DFT results

Zr2Ta5 in I4/mmm
functional: DFT-r2SCAN
atomic volume: 20 Å³/atom

Sr3WO6 in Fm-3m, at 3 GPa
functional: DFT-r2SCAN
atomic volume: 15 Å³/atom

Nb2Co2SiGe in P-4m2, [001] axis strained uniaxially by -2.4%
functional: MS-PBEl
atomic volume: 15 Å³/atom

Ti3S4SeTe in P3m1
functional: r2SCAN+D3(BJ)
N(E) within ~0.2 eV of EF: 0.311 states/eV per atom

Fe3Pt2PdNi6 in Pmm2, under an applied pressure of 7.5 GPa
functional: DFT-HSE06
computed energy band gap: 0.0 eV

Rb2SiSb2 in Ibam, +1% biaxial strain in the (010) plane
functional: DFT-PBEsol
computed smallest valence-to-conduction band gap at the same k-point: 0.748 eV

Sr2MoO5 in I4mm
functional: DFT-PBEsol
remark: doubtful
mh* (harmonic average over directions): 4.928 m0

Ba5Zn6 in P-6m2
functional: DFT-PBEsol
atomic volume: 29 Å³/atom

FeSi-type CrSi
functional: DFT (LDA)
remark: doubtful: it includes the strain energy of another functional's geometry
E_f: -0.4 eV atom⁻¹
measured: formation enthalpy -12.7 kcal/mol (298 K)

GaAs5Se6Te3 in P3m1, -3% equibiaxial strain in (0001)
functional: r2SCAN+D3(BJ)
E_strain: 17.18 meV atom⁻¹
average in-plane stress (σxx + σyy)/2 (tensile > 0): -3.914 GPa

Nb6Au7 in R-3m
functional: r2SCAN+rVV10
N(E) within ~0.4 eV of EF: 0.961 states/eV per atom

InGa2Al3N6 in P3m1
functional: SevenNet-0 (machine-learned potential)
atomic volume: 12 Å³/atom

Ta2Mo9 in C2/m
functional: vdW-DF3-opt2
computed energy band gap: 0.0 eV

HgGa4P4Te in R3m
functional: DFT-HSE06
computed energy band gap: 0.4 eV

RhInCu2 in Pmm2
functional: DFT-PBEsol
bulk modulus K: 152 GPa

4H-Ge
functional: r2SCANh
photon energy at which the absorption coefficient reaches 10 μm⁻¹: 2.182 eV
optical reflectance for 589 nm light: 41.24 %
589 nm refractive index: 4.556
extinction coefficient κ (λ = 589 nm): 0.383
193 nm refractive index: 1.302
extinction coefficient κ (λ = 193 nm): 2.976
measured: Ge (Fd-3m): refractive index 4.05 (at 3000 nm, 293 K)